Simulation summary

We ran r2SCAN-D4/SMD//B3LYP-D4 on the cleavage of the Si–Ge bond by aqueous HF₂⁻ in the SiH₂F-GeH₃ cluster model of SiGe (3 extra explicit H2O, [etchant] = 1 M, associative pathway) (remark: this method missed its lab check) and found that its reactant-complex free energy at 25 °C, referenced to the free reactants is 24.1 kJ mol⁻¹, its Gibbs free energy of the first intermediate (adduct) relative to the separated reactants at 25 °C is 9.4 kJ mol⁻¹, its ΔG(isolated reactants → transition state 2) for cleavage of the Si–Ge bond at 25 °C is 45.3 kJ mol⁻¹, its Gibbs free energy change at 25 °C from the separated reactants to the second intermediate, with the bond broken and a new group bonded to the central atom is 37.2 kJ mol⁻¹, its ΔG(TS3) vs. separated reactants (Si–F formation, H transfer, 25 °C) is 36.8 kJ mol⁻¹ and its relative free energy ΔG of the bond-cleaved intermediate Int3 bearing a new group on the centre at 25 °C (separated reactants taken as zero) is 15.6 kJ mol⁻¹.
When Σ3 [11̄0] asymmetric tilt grain boundary with (11 11 1̄)/(115) boundary planes in fcc Ir is calculated with r2SCAN (remark: not checked against measurements), the separation energy per unit area with respect to the crystal's relaxed free surfaces is 5.13 J m⁻² and the perfect-crystal cleavage energy for the planes of the boundary is 6.31 J m⁻².